DFT results

Ir5WP (space group No. 123) / DFT (r2SCAN) / volume 14.4 Å³ per atom